How well do first-principles methods describe Magnéli phase V3O5 (P2/c)?

Bulk modulus
- experiment: 269 GPa (single crystal, isothermal, linear PV fit, diamond anvil cell XRD)
- calculated, r²SCAN+U+rVV10: 215 GPa
- calculated, DFT-HSE06: 215.4 GPa
- calculated, r²SCAN+U: 210 GPa

Curie-Weiss temperature
- experiment: -97 K (magnetic susceptibility)
- experiment: -338 K (monoclinic, low-temperature, below the 430 K transition)
- calculated, r²SCAN+U fit to orders: 187 K

Electronic dielectric constant
- experiment: 3.3 (semiconducting low-temperature phase, single crystal, 296 K, reflectance spectra)
- calculated, r²SCAN+U and PBEsol+U: 10.3
- calculated, r²SCAN+U with independent particles and r²SCAN+U's gap: 9.68
- calculated, r²SCAN+U shifted to the HSE06 gap: 7.1
- calculated, PBEsol+U, on the structure from r²SCAN+U: 10.3

Density
- experiment: 4.73 g/cm³
- experiment: 4.72 g/cm³ (low-temperature phase, 298 K, calculated from X-ray cell)
- calculated, r²SCAN+U: 4.69 g/cm³
- calculated, r²SCANh: 4.74 g/cm³
- calculated, r²SCAN+U+rVV10: 4.73 g/cm³
- calculated, DFT-HSE06: 4.73 g/cm³

Formation energy
- experiment: -1933 kJ/mol, or -2.5043 eV/atom (formation enthalpy, 298 K)
- experiment: -465 kcal/mol, or -2.52 eV/atom (formation enthalpy, 298 K)
- experiment: -462 kcal/mol, or -2.5 eV/atom (formation enthalpy, 298 K)
- experiment: -1946 kJ/mol, or -2.521 eV/atom (formation enthalpy, 298 K)
- calculated, r²SCAN+U+rVV10: -2.526 eV/atom
- calculated, r²SCAN+U: -2.521 eV/atom
- calculated, DFT-HSE06: -2.721 eV/atom
- calculated, r²SCANh: -2.809 eV/atom

Band gap
- experiment: 0.62 eV (optical gap, monoclinic, low-temperature, below the 430 K transition, optical data)
- calculated, r²SCAN+U+rVV10: 0.54 eV
- calculated, DFT-HSE06: 1.92 eV
- calculated, r²SCANh: 1.24 eV
- calculated, r²SCAN+U: 0.56 eV